DFT results

tetragonal B2PN (space group P-4m2, tetragonal) by DFT-LDA (remark: doubtful: it includes the strain energy of another functional's geometry) => energy of mixing from BN and BP in the F-43m structure 540.7 meV/atom